Computed values

We ran r2SCAN, from the optical spectrum on TiW$_4$ [#166] and found that its plasma energy of the free electrons is 5.30 eV.